Simulation summary

Compound, Symmetry, Functional, Calculated bandgap energy [eV]
TiHgLa2O6, P21/c, DFT-HSE06, 3.52